DFT results

Task: estimate the HSE06+D3(BJ) result for an O dangling bond (backed by one Si) with added H near the interface of amorphous SiO2 on monolayer MoS2 (at a depth of 2.4 Å in amorphous SiO2 from interface 2) (remark: one site in one model; a lower structure may be missing; this method missed its lab check).
Answer: hydrogen binding energy (positive when bound, relative to the free atom) for a charge-conserving reaction at q = 0 5.48 eV, energy released on binding a free H atom, Fermi level at the valence band maximum of monolayer MoS2 5.48 eV, binding energy (positive if bound) relative to a free H atom, Fermi level at mid-gap of monolayer MoS2 4.99 eV and binding energy of H relative to the free atom (positive = bound), Fermi energy at the conduction band edge of monolayer MoS2 3.93 eV

Task: estimate the PBE0-D3(BJ)//ωB97X-D3(BJ) result for the protolytic ligand exchange Ir(acac)(cod) + H2O2 → Ir(OOH)(cod) + Hacac in the gas phase (Hacac: acetylacetone (enol), acac: acetylacetonate, cod: 1,5-cyclooctadiene) (remark: the same calculation in ωB97M-V missed its lab check on activation energies; the saddle lies below the separated products).
Answer: activation enthalpy ΔH‡ at 298 K for the singlet pathway from isolated reactants 36.9 kJ mol⁻¹